Computed values

Q: What does PBEsol Born charges give for the cell's unreacted Si-H bonds (6, held in place) around the step Si-H* + MoO2Cl2 → Si-MoO2Cl* + HCl on H-saturated Si(100)-2×1 (two H per dimer, one on each Si) (cell area 1.2 nm²) (remark: not checked against measurements; rough, from few k-points)?
A: The summed IR stretch intensity (before the step, E ⊥ surface) is 81 km/mol.